crystal, space group, case, theory, remark, formation energy E_f [eV]
tetragonal magnesium lanthanum silver silicide (MgLaAgSi2), I-4m2, "neutral missing Ag atom (VAg), 25-atom simulation cell, with respect to the elemental phases", DFT (PBEsol), -, 1.39
tetragonal ZrRuPdGa intermetallic, I-4m2, "neutral missing Zr atom (VZr), 32-atom simulation cell, with respect to the elemental phases", DFT (PBEsol), -, 3.40
cubic Ni7Sn intermetallic, Fm-3m, "neutral missing Ni atom (VNi) (next to 12 Ni), Sn-rich limit, 32-atom supercell", DFT-LDA, doubtful: it includes the strain energy of another functional's geometry, 2.09
Mg3MnO4, Cmmm, "neutral Mn vacancy, 32-atom cell, from the pure elements", WC, doubtful: it includes the strain energy of another functional's geometry, 0.94
orthorhombic magnesium platinum antimonide (Mg2Pt5Sb), Pbam, "neutral antisite Mg on the Sb sublattice (MgSb), 32-atom simulation cell, with respect to the elemental phases", MACE-MPA-0 (machine-learned potential), -, -0.89
tetragonal Nb5Ge2Sb, I4/mcm, "neutral missing Nb atom (VNb) (4-fold site), 32-atom simulation cell, with respect to the elemental phases", DFT (PBEsol), doubtful: it relaxed to a cell whose proportions differ from the given one's by over 8%, 1.68
MgZr2Rh, P4mm, "neutral Rh vacancy, 32-atom cell, from the pure elements", PET-OMAD-S (machine-learned potential), -, 1.94
Sc2ZrAl5, I4/mmm, "neutral Zr-on-Sc antisite, 32-atom cell, from the pure elements", r2SCAN+SOC, doubtful: it includes the strain energy of another functional's geometry, -0.04
monoclinic magnesium cadmium telluride (MgCd2Te3), P21, "neutral missing Cd atom (VCd) (site 1 of 2), 24-atom simulation cell, with respect to the elemental phases", MACE-MPA-0 (machine-learned potential), -, 1.83
monoclinic Cu4Zn8Sn intermetallic, C2/m, "neutral antisite Cu on the Zn sublattice (CuZn) (10-fold site), 26-atom simulation cell, with respect to the elemental phases", MACE-MPA-0 (machine-learned potential), -, 0.02
CrPt2Al, P4/mmm, "neutral Al vacancy, 32-atom cell, from the pure elements", MS1, doubtful: it includes the strain energy of another functional's geometry, 3.15
Ca3YHf2As6, C2/m, "neutral Hf vacancy, 36-atom cell, from the pure elements", r2SCAN+D3(BJ)+SOC, doubtful: it includes the strain energy of another functional's geometry, 7.01
MgLaCu2Si2, C2/m, "neutral La vacancy, 24-atom cell, from the pure elements", DFT-LDA, doubtful: it includes the strain energy of another functional's geometry, 4.76
orthorhombic tungsten titanium molybdenum sulfide (WTiMo2S8), Pmm2, "neutral missing Mo atom (VMo) (site 1 of 2), 24-atom simulation cell, with respect to the elemental phases", rVV10, -, 5.91
NbMo3Se8, P-6m2, "neutral Se vacancy (site 4 of 4), 36-atom cell, from the pure elements", r2SCAN+D3(BJ), -, 3.33
monoclinic scandium indium nitride (Sc2InN3), C2/c, "neutral missing Sc atom (VSc) (site 1 of 2), 36-atom simulation cell, with respect to the elemental phases", DFT-LDA, doubtful: it includes the strain energy of another functional's geometry, 9.75
rock-salt InAs, -, "neutral Au at an interstitial site (Au_i), As-rich limit, 32-atom supercell", PET-MAD-S 1.6 (machine-learned potential), -, 0.13
tetragonal PdCuIn4 intermetallic, I422, "neutral missing Pd atom (VPd), 24-atom simulation cell, with respect to the elemental phases", r2SCAN meta-GGA, -, 1.59
Ca2Ir4ZnGa3, P-4m2, "neutral Ga vacancy (4-fold site), 30-atom cell, from the pure elements", DFT-LDA, doubtful: it includes the strain energy of another functional's geometry, 2.98
tetragonal lanthanum vanadium oxide (LaVO4), I41/a, "neutral native O interstitial (O_i), 48-atom simulation cell, with respect to the elemental phases", rVV10, doubtful: it includes the strain energy of another functional's geometry, 1.34
cubic ZrPtPdIn intermetallic, F-43m, "neutral antisite Zr on the Pt sublattice (ZrPt), 32-atom simulation cell, with respect to the elemental phases", r2SCAN+SOC, doubtful: it includes the strain energy of another functional's geometry, 2.38
orthorhombic titanium molybdenum silicide (Ti3Mo2Si3), Amm2, "neutral missing Si atom (VSi) (site 3 of 4), 32-atom simulation cell, with respect to the elemental phases", DFT-LDA, doubtful: it includes the strain energy of another functional's geometry, 3.97
Ba2Zr3O8, C2/m, "neutral O vacancy (site 1 of 3), 26-atom cell, from the pure elements", r2SCAN meta-GGA, -, 6.79
orthorhombic Zn4Se3Te, Amm2, "neutral missing Zn atom (VZn) (next to 3 Se and 1 Te), 32-atom simulation cell, with respect to the elemental phases", PET-OMat-S (machine-learned potential), -, 2.52
GaAl7N7As, Pm, "neutral Al vacancy (site 1 of 7), 32-atom cell, from the pure elements", r2SCAN meta-GGA, -, 7.03
orthorhombic CaLa3Pt2 intermetallic, Pmc21, "neutral antisite Ca on the Pt sublattice (CaPt) (next to 2 Ca and 5 La), 24-atom simulation cell, with respect to the elemental phases", LAK, doubtful: it includes the strain energy of another functional's geometry, 5.08
hexagonal SiBi3O7, P63, "neutral missing O atom (VO) (1-fold site), 44-atom simulation cell, with respect to the elemental phases", SevenNet-l3i5 (machine-learned potential), -, 1.51
triclinic Ba4Sn2Bi5 intermetallic, P-1, "neutral missing Sn atom (VSn), 33-atom simulation cell, with respect to the elemental phases", r2SCAN meta-GGA, -, 0.37
Sr2PtH4, I4/mmm, "neutral H vacancy (12-fold site), 35-atom cell, from the pure elements", DFT-LDA, doubtful: it includes the strain energy of another functional's geometry, 0.51
orthorhombic La2Pd4InAl3 intermetallic, C222, "neutral antisite Pd on the Al sublattice (PdAl) (4-fold site), 30-atom simulation cell, with respect to the elemental phases", OFR2, doubtful: it includes the strain energy of another functional's geometry, 0.29
triclinic magnesium cadmium zinc selenide (Mg2CdZn2Se5), P1, "neutral antisite Zn on the Se sublattice (ZnSe) (next to 1 Cd and 3 Mg), 30-atom simulation cell, with respect to the elemental phases", DFT (PBEsol), -, 4.97
tetragonal Sr2Au3Zn4Sn intermetallic, P-4m2, "neutral missing Au atom (VAu) (4-fold site), 30-atom simulation cell, with respect to the elemental phases", DFT (PBEsol), -, 1.22